DFT-r2SCAN run on rhombohedral CoFe3Zr2(11-20) surface (R-3m) finished: surface energy = 2.41 J/m2
DFT-r2SCAN run on vaterite LuBO3 (C2/c), neutral Lu vacancy finished: change of the net moment by a vacancy = 1 μB
DFT-r2SCAN run on rhombohedral N6Sn4Zr9(0001) surface (R-3m) finished: work function = 5.08 eV
DFT-r2SCAN run on monoclinic Be17Nb2 (C2/m) finished: energy of the cheapest swap of two unlike atoms = 2.25 eV
DFT-r2SCAN run on monoclinic yttrium oxysulphate (C2/c) finished: volume = 11.8 Å³/atom
DFT-r2SCAN run on tetragonal Co2Mn (I4/mmm) finished: bulk modulus = 179 GPa
DFT-r2SCAN run on cubic Li3O4Pa (Pm-3n) finished: shear modulus = 69 GPa, Young's modulus = 183 GPa
r2SCAN+rVV10 run on orthorhombic scandium orthovanadate(110) surface (Pnma) finished: semilocal ionisation energy = 8.11 eV, semilocal electron affinity = 4.50 eV
DFT-r2SCAN run on tetragonal AlGeNb3Si2Zr2 (P41) finished: volume = 17.3 Å³/atom
DFT-r2SCAN run on orthorhombic dysprosium orthoaluminate(121) surface (Pnma) finished: surface energy = 1.70 J/m2
DFT-r2SCAN run on trigonal NiPt2Sn6 (P-3m1) finished: density = 9.81 g/cm³, energy above competing phases = 7 meV/atom, cohesive energy = 4.28 eV/atom, states at Fermi level = 0.29 per eV per atom
DFT-r2SCAN run on BaNbF7 (Pa-3) finished: density = 4.97 g/cm³, energy above competing phases = -132 meV/atom, cohesive energy = 5.35 eV/atom